When the (31-41) twin boundary in hcp Hf is calculated with r2SCAN meta-GGA (remark: not checked against measurements), the work of separation to the crystal's plain, relaxed faces is 3.30 J/m² and the work of cleaving the perfect crystal on the boundary's planes is 4.11 J/m².